## trigonal Si4GeC3 in P3m1
r2SCAN results
remark: doubtful: it includes the strain energy of another functional's geometry
formation energy referenced to the P63mc phases of SiC and SiGe: 291.2 meV/atom